DFT results

Task: estimate the LAK on r2SCAN geometries result for an O atom (bonded to 1 In, 1 Ga and 2 Zn at 1.82 to 2.30 Å) in non-crystalline In–Ga–Zn oxide with [In]:[Ga]:[Zn] = 1:2:1 (quenched, defect-free, sample ID 2) (remark: such values missed their lab check; a learned potential made the glass).
Answer: ¹⁷O quadrupole coupling C_Q (eQV_zz/h) -3.21 MHz